First-principles data

At the DFT (PBEsol) level, orthorhombic AsF₄K [Pmn2₁, orthorhombic] (remark: doubtful) shows a directional harmonic mean hole mass ⟨1/m_h*⟩⁻¹ of 6.149 m_e.